DFT results

Ni2In-type CaH2 (space group P63/mmc) was studied in r²SCAN, where its electron density of states mass equals 1.3 m_e, its effective density of conduction states at 300 K equals 3.9e+19 per cm³, its distance to the next conduction band equals 0.00 eV, its hole mass equals 0.27 m_e, its hole density of states mass equals 0.49 m_e and its effective density of valence states at 300 K equals 8.5e+18 per cm³.
Au2In3Sn (space group R3m) was studied in r²SCAN, where its shear modulus equals 19.6 GPa, its Young's modulus equals 53.7 GPa, its Poisson ratio equals 0.37, its density equals 9.83 g/cm³, its hydrostatic bulk modulus equals 69.4 GPa and its universal anisotropy index equals 0.06.
Within r²SCAN, Ag8Zn2In (space group C2/m) is found to have a mean interband ε2 from 800 to 2500 nm of 28.
SrPdInGa (space group R3m) was studied in r²SCAN, where its interband ε2 (0.5 eV) equals 31, its interband ε2 (0.75 eV) equals 25, its interband ε2 (1 eV) equals 21, its interband ε2 (1.25 eV) equals 16, its interband ε2 (1.5 eV) equals 16 and its interband ε2 (2 eV) equals 9.0.
Ba2MgPd4As3 (space group P-4m2) was studied in r²SCAN, where its volume equals 21 Å³/atom.
Fr8Sb2Te (space group Immm) was studied in r2SCAN+rVV10, where its field gradient Vzz (Sb) equals -5.43 ×10²¹ V/m², its field gradient's asymmetry (Sb) equals 0.14, its quadrupole coupling size (Sb) equals 71.3 MHz, its highest NQR line (Sb) equals 21.3 MHz, its field gradient Vzz (Te) equals 8.00 ×10²¹ V/m² and its field gradient's asymmetry (Te) equals 0.20.
Sr2AgCuF8 (space group P-1) was studied in r2SCAN+U, where its electrons per atom (filled shells, Ag 4d) equals 9.3, its band centre from the valence band top (filled shells, Ag 4d) equals -2.43 eV, its electrons per atom (filled shells, Cu 3d) equals 9.1, its band centre from the valence band top (filled shells, Cu 3d) equals -3.17 eV, its electrons per atom (filled shells, F 2p) equals 5.7 and its band centre from the valence band top (filled shells, F 2p) equals -2.89 eV.
Within r2SCAN+rVV10 shifted to the HSE06 gap, NaCu2NpCl8 (space group P-1) is found to have a refractive index at long wavelengths of 2.12, an electronic permittivity of 4.48, a refractive index at 589 nm of 1.84, a birefringence at long wavelengths of 0.487, a birefringence at 589 nm of 0.166 and an onset of direct absorption at 1 per μm of 1.01 eV.
Within r2SCAN+rVV10, BiTeSe4 (space group P2/m) is found to have a permittivity at 633 nm (ε1) of 23 and a permittivity at 633 nm (ε2) of 14.
Er2ReB6 (space group Pbam) was studied in r²SCAN, where its interband ε2 (3 eV) equals 13 and its interband ε2 (5 eV) equals 10.
Rb2Ni3PdF12 (space group R-3m) was studied in r2SCAN+U shifted to the HSE06 gap, where its refractive index at long wavelengths equals 1.71, its electronic permittivity equals 2.92, its refractive index at 589 nm equals 1.87, its birefringence at long wavelengths equals 0.090, its birefringence at 589 nm equals 0.085 and its onset of direct absorption at 1 per μm equals 1.93 eV.
Eu2GeS4 (space group P21/m) was studied in r²SCAN, where its electron density of states mass equals 0.40 m_e, its effective density of conduction states at 300 K equals 6.3e+18 per cm³, its distance to the next conduction band of its spin equals 0.16 eV, its distance to the conduction bottom of the other spin equals 0.34 eV, its hole density of states mass equals 19 m_e and its effective density of valence states at 300 K equals 2.1e+21 per cm³.
ZrCoSi (space group P4/nmm) was studied in r²SCAN, where its energy of formation equals -0.8 eV/atom.
Pd6In2H (space group Fm-3m) was studied in r²SCAN, where its electrons per atom (filled shells, Pd 4d) equals 9.4, its band centre from the Fermi level (filled shells, Pd 4d) equals -2.47 eV, its electrons per atom (filled shells, In 5s) equals 1.1, its band centre from the Fermi level (filled shells, In 5s) equals -5.72 eV, its electrons per atom (filled shells, In 5p) equals 1.8 and its band centre from the Fermi level (filled shells, In 5p) equals -3.57 eV.
thortveitite-type Cd2V2O7 was studied in r²SCAN, where its mean electron mass equals 1.80 m_e.
FeTi2O5 (space group C2/c) was studied in r2SCAN+U, where its nearest neighbours (Ti–O) equals 1.82 Å and its nearest neighbours (Fe–O) equals 2.08 Å.